Calculated properties

Q: What does optB88-vdW//rev-vdW-DF2 give for cyclo[CCCHCHCH] adsorbed on Co/Si-terminated CoSi(100) precovered with 16.2 Si per nm² (in-plane cell area 1.17 nm²) (remark: the same calculation in rev-vdW-DF2 missed its lab check on clean surfaces; the surface itself rearranges; the layer rearranges into a lower form than its reference; the layer is metastable)?
A: The formation energy (against CH4(g) and H2(g)) is 4.80 eV and the change in adsorption energy from the clean surface (positive if weaker) is -1.46 eV.

Q: What does RPBE//rev-vdW-DF2 give for the reaction Ru(C6H6)* → Ru(cyclo[CCHCHCHCHCH])* + H* on Ru(10-11)?
A: The activation barrier from the adsorbed reactant is 0.68 eV.